{"formula": "Zr3Co2NiAl3", "sg": "P-62m", "xc": "DFT-r2SCAN", "ε2^inter(3 eV)": 18, "ε2^inter(5 eV)": 7.3}